DFT results

According to transition-state theory on r2SCAN+rVV10, the reaction Hacac → C5H8O2* (in which its C bonds to the surface's N; Hacac = acetylacetone (enol)) on bare cubic-phase TaN(100) with a distortion (1.54 nm² supercell, gas pressure 10 Pa) (remark: this method missed its lab check on sticking probabilities; a structure isn't fully relaxed; the ideal slab's distortion is peculiar to this cell; with estimated vibrations) has a base-10 logarithm of the Arrhenius A factor for reaction from the adsorbed precursor state in s⁻¹ at 250 °C of 13.2 and a log10[k(250 °C)/s⁻¹] for the adsorbed precursor state reacting of -4.2.
According to transition-state theory on r2SCAN+rVV10, the reaction Mo(PhEt)2 → Mo(PhEt)* + PhEt (Mo(PhEt)2 = bis(ethylbenzene)molybdenum) on TiN(111) with θ(O) = 1 at the next N sites and θ(H) = 1/3 on top of the O (1.62 nm² supercell, gas pressure 10 Pa) (remark: this method missed its lab check on sticking probabilities; from a constrained structure, not a true saddle; its electronic state is in doubt; with estimated vibrations) has a base-10 logarithm of the Arrhenius A factor for reaction from the adsorbed precursor state in s⁻¹ at 250 °C of 13.4 and a log10[k(250 °C)/s⁻¹] for the adsorbed precursor state reacting of -14.8.
According to transition-state theory on r2SCAN+rVV10, the reaction [C6H17N2Si]* + HfCp2Me2 → Me* + [C6H17N2Si]Hf(C5H5)2Me* (HfCp2Me2 = bis(cyclopentadienyl)dimethylhafnium) at a full inhibitor layer of bis(dimethylamino)dimethylsilane (bound by SiMe2(NMe2)2 → SiC6H17N2* + ½ H2; 1.9 per nm²) on bare Ru(0001) slab (1.57 nm² supercell, gas pressure 10 Pa) (remark: not checked against measurements; an unconfirmed saddle; with estimated vibrations) has a base-10 logarithm of the Arrhenius A factor for reaction from the adsorbed precursor state in s⁻¹ at 250 °C of 10.6 and a log10[k(250 °C)/s⁻¹] for the adsorbed precursor state reacting of -9.8.
According to transition-state theory on r2SCAN+rVV10, the reaction [C6H6N]* + HfCl4 → Cl* + [C6H6N]HfCl3* at a full inhibitor layer of aniline (bound by aniline → C6H6N* + ½ H2; 3.7 per nm²) on bare Cu(110) slab (1.08 nm² supercell, gas pressure 10 Pa) (remark: not checked against measurements; the top may be a constrained point on the way into the layer; with estimated vibrations) has a base-10 logarithm of the Arrhenius A factor for reaction from the adsorbed precursor state in s⁻¹ at 250 °C of 13.1 and a log10[k(250 °C)/s⁻¹] for the adsorbed precursor state reacting of 5.0.
At the transition-state theory on r2SCAN+rVV10 level, the reaction RuCp2 → Ru(C5H5)* + C5H5* (opening one of the surface's Si-Si bonds; RuCp2 = bis(cyclopentadienyl)ruthenium) on Cl-passivated Si(100)-2×1 with each dimer atom bonded to one Cl (1.18 nm² supercell, gas pressure 10 Pa) (remark: this method missed its lab check on sticking probabilities; with estimated vibrations) shows a base-10 logarithm of the Arrhenius A factor for reaction from the adsorbed precursor state in s⁻¹ at 250 °C of 11.7 and a log10[k(250 °C)/s⁻¹] for the adsorbed precursor state reacting of -24.6.
According to transition-state theory on r2SCAN+rVV10, the reaction [C2H5O]* + HfCl4 → Cl* + [C2H5O]HfCl3 at a full inhibitor layer of ethanol (bound by EtOH → C2H5O* + ½ H2; 6.7 per nm²) on bare W(110) (1.48 nm² cell, gas at 10 Pa) (remark: not checked against measurements; a higher saddle may lie on the way; a lower path may exist; an unconfirmed saddle; with estimated vibrations) has a base-10 logarithm of the Arrhenius A factor for reaction from the adsorbed precursor state in s⁻¹ at 250 °C of 11.3.
According to transition-state theory on r2SCAN+rVV10, the reaction [C4H9S]* + InCp → C5H5* + [C4H9S]In (InCp = (cyclopentadienyl)indium) at a full inhibitor layer of butanethiol (bound by BuSH → C4H9S* + ½ H2; 5.9 per nm²), less one molecule per cell, on bare Mo(110) slab (1.54 nm² supercell, gas pressure 10 Pa) (remark: not checked against measurements; from a constrained structure, not a true saddle; with estimated vibrations) has a base-10 logarithm of the Arrhenius A factor for reaction from the adsorbed precursor state in s⁻¹ at 250 °C of 12.1 and a log10[k(250 °C)/s⁻¹] for the adsorbed precursor state reacting of 9.6.
At the transition-state theory on r2SCAN+rVV10 level, the reaction O-[C3H9Si]* + LaCp3 → O-La(C5H5)2* + [C3H9Si]C5H5 (LaCp3 = tris(cyclopentadienyl)lanthanum) at a full inhibitor layer of (dimethylamino)trimethylsilane (bound by SiMe3(NMe2) + H* → SiC3H9* + C2H7N; 2.8 per nm²) on amorphous SiO$_{2}$ surface with an OH density of 4.1 nm⁻² (1.45 nm² supercell, gas pressure 10 Pa) (remark: not checked against measurements; a higher saddle may lie on the way; from a constrained structure, not a true saddle; one patch of a glass that a learned potential made; the slab has a lower form; the true top may be higher; with estimated vibrations) shows a base-10 logarithm of the Arrhenius A factor for reaction from the adsorbed precursor state in s⁻¹ at 250 °C of 12.1, a log10[k(250 °C)/s⁻¹] for the adsorbed precursor state reacting of -11.3, a log10 of the back-reaction rate constant in s⁻¹ at 250 °C of 4.3 and a log10 of the reaction probability per surface collision at 250 °C of -21.6.
According to transition-state theory on r2SCAN+rVV10, the reaction O-[C3H9Si]* + MoO2Cl2 → O-MoOCl2(O[C3H9Si])* at a full inhibitor layer of (dimethylamino)trimethylsilane (bound by SiMe3(NMe2) + H* → SiC3H9* + C2H7N; 2.3 per nm²), less one molecule per cell, on hydroxylated rutile SnO2(110), with 4.7 terminal OH and 4.7 bridging OH per nm² (1.29 nm² cell, gas at 10 Pa) (remark: not checked against measurements; a structure isn't fully relaxed; from a constrained structure, not a true saddle; sensitive to the slab's thickness; with estimated vibrations) has a base-10 logarithm of the Arrhenius A factor for reaction from the adsorbed precursor state in s⁻¹ at 400 °C of 13.2 and a log10[k(400 °C)/s⁻¹] for the adsorbed precursor state reacting of -1.0.
According to transition-state theory on r2SCAN+rVV10, the reaction Ru(tmm)(CO)3 → C7H5O3Ru* + H* (by C-H scission; Ru(tmm)(CO)3 = tricarbonyl(trimethylenemethane)ruthenium) at a full inhibitor layer of butanethiol (bound by BuSH + OH* → C4H9S* + H2O; 5.7 per nm²) on OH-covered wurtzite CoO(0001) (5.7 bridging OH/nm²) as a model for the native oxide on Co (1.40 nm² supercell, gas pressure 10 Pa) (remark: not checked against measurements; a structure isn't fully relaxed; from a constrained structure, not a true saddle; with estimated vibrations) has a base-10 logarithm of the Arrhenius A factor for reaction from the adsorbed precursor state in s⁻¹ at 250 °C of 12.9 and a log10[k(250 °C)/s⁻¹] for the adsorbed precursor state reacting of -48.6.
According to transition-state theory on r2SCAN+rVV10, the reaction Ru(tmm)(CO)3 → Ru(tmm)(CO)2* + CO (Ru(tmm)(CO)3 = tricarbonyl(trimethylenemethane)ruthenium) at a full inhibitor layer of aniline (bound by aniline + OH* → C6H6N* + H2O; 4.3 per nm²), less one molecule per cell, on amorphous InGaZnO$_{4}$ surface with an OH density of 6.9 nm⁻² (1.16 nm² supercell, gas pressure 10 Pa) (remark: not checked against measurements; a higher saddle may lie on the way; one patch of a glass that a learned potential made; the slab has a lower form; with estimated vibrations) has a base-10 logarithm of the Arrhenius A factor for reaction from the adsorbed precursor state in s⁻¹ at 250 °C of 13.1 and a log10[k(250 °C)/s⁻¹] for the adsorbed precursor state reacting of -16.3.
At the transition-state theory on r2SCAN+rVV10 level, the reaction [C6H5N]H* + Ru(EtCp)2 → [C6H5N]Ru(EtCp)* + EtCpH (Ru(EtCp)2 = bis(ethylcyclopentadienyl)ruthenium) at a full inhibitor layer of aniline (bound by aniline + OH* → C6H6N* + H2O; 3.8 per nm²) on disordered RuO$_{2}$ on Ru(0001) with an OH density of 3.8 nm⁻² (ruthenium native-oxide model) (1.57 nm² supercell, gas pressure 10 Pa) (remark: not checked against measurements; a higher saddle may lie on the way; an unconfirmed saddle; one patch of a glass that a learned potential made; with estimated vibrations) shows a base-10 logarithm of the Arrhenius A factor for reaction from the adsorbed precursor state in s⁻¹ at 250 °C of 13.5.